DFT results

* KCuI2Br6 (P-1): r2SCAN + SOC r2SCAN gap with the coupling 0.05 eV
* Sr2PbCl6 (P42/mnm): r2SCAN + SOC r2SCAN gap with the coupling 4.07 eV
* orthorhombic UNa₂Se₄ (Cmmm): r2SCAN + SOC r2SCAN gap with the coupling 0.30 eV
* monoclinic ZrLiCsSe₃ (P2₁/m): r2SCAN + SOC r2SCAN gap with the coupling 1.26 eV
* orthorhombic MoBaON₂ (C222₁): r2SCAN + SOC r2SCAN gap with the coupling 1.21 eV
* cubic Mg₄B₆O₁₃ (I4̄3m): r2SCAN + SOC r2SCAN gap with the coupling 5.57 eV
* trigonal AlBeKH₆ (P312): r2SCAN + SOC r2SCAN gap with the coupling 3.01 eV
* cubic RhTiAs (F4̄3m): r2SCAN + SOC r2SCAN gap with the coupling 1.00 eV
* tetragonal strontium titanium oxide (P4mm): r2SCAN + SOC r2SCAN gap with the coupling 2.27 eV; vs experiment: SrTiO3 (Pm-3m): band gap 3.2 eV (298 K)
* orthorhombic Ra₂PoF₈ (Imm2): r2SCAN + SOC r2SCAN gap with the coupling 4.24 eV
* monoclinic Hf₂MgNa₂S₆ (C2/m): r2SCAN + SOC r2SCAN gap with the coupling 2.06 eV
* rhombohedral Li₂ZnC₂O₆ (R3̄): r2SCAN + SOC r2SCAN gap with the coupling 4.38 eV
* trigonal HfTlLiCl₆ (P3̄1c): r2SCAN + SOC r2SCAN gap with the coupling 3.53 eV
* orthorhombic Li₄SiSe₄ (Cmcm): r2SCAN + SOC r2SCAN gap with the coupling 2.41 eV
* Na2ScInSi4O12 (C2): r2SCAN + SOC r2SCAN gap with the coupling 5.23 eV
* monoclinic C₁₁H₁₁ClN₂O (P2₁): r2SCAN + SOC r2SCAN gap with the coupling 2.86 eV
* rhombohedral Bi₆PbTe₁₀ (R3̄m): r2SCAN + SOC r2SCAN gap with the coupling 0.08 eV
* orthorhombic GaZnCsF₆ (Imma): r2SCAN + SOC r2SCAN gap with the coupling 4.81 eV
* tetragonal KRb₂SbSe₄ (I4̄2m): r2SCAN + SOC r2SCAN gap with the coupling 1.82 eV
* monoclinic HNO₃ (P2₁/c): r2SCAN + SOC r2SCAN gap with the coupling 4.43 eV
* Pb4ZrTi3O12 (I4mm): r2SCAN + SOC r2SCAN gap with the coupling 2.39 eV
* trigonal HfGaRbBr₆ (P3̄1c): r2SCAN + SOC r2SCAN gap with the coupling 2.80 eV
* C3H6N10O2 (Pc): r2SCAN + SOC r2SCAN gap with the coupling 2.53 eV
* triclinic Li₄Ge₅O₁₂ (P1̄): r2SCAN + SOC r2SCAN gap with the coupling 3.90 eV
* Sr3MgNb2O9 (P-3m1): r2SCAN + SOC r2SCAN gap with the coupling 3.26 eV
* monoclinic Li₃VO₄·8H₂O (Pc): r2SCAN + SOC r2SCAN gap with the coupling 4.45 eV
* triclinic C₂₂H₁₈Cl₂N₂Pd (P1̄): r2SCAN + SOC r2SCAN gap with the coupling 2.58 eV
* monoclinic CoGeS (P2₁): r2SCAN + SOC r2SCAN gap with the coupling 0.47 eV
* rhombohedral yttrium selenide fluoride (R3̄m): r2SCAN + SOC r2SCAN gap with the coupling 1.98 eV
* Li2SrNiH8 (P-3m1): r2SCAN + SOC r2SCAN gap with the coupling 0.71 eV
* monoclinic AuSbOSe (P2₁): r2SCAN + SOC r2SCAN gap with the coupling 1.73 eV
* Ba4TiP4 (P42/nmc): r2SCAN + SOC r2SCAN gap with the coupling 0.91 eV